Calculated properties

When HfTa3C4 (space group Pm-3m) (+3% biaxial strain in the (111) plane) is calculated with DFT-PBE, the min. optical phonon freq. at Γ (imag. as negative) is 123.3 cm-1.